{"formula": "gas-phase reaction GaMeCl2 → GaCl2 + Me", "xc": "a collision-limit estimate on ωB97M(2)//PBE0-D3(BJ)", "remark": "not checked against measurements", "common logarithm of an upper bound on the high-pressure-limit rate constant in s⁻¹ at 200 °C": -17.6, "common logarithm of an upper bound on the high-pressure-limit rate constant in s⁻¹ at 300 °C": -11.4, "common logarithm of an upper bound on the high-pressure-limit rate constant in s⁻¹ at 400 °C": -7.1}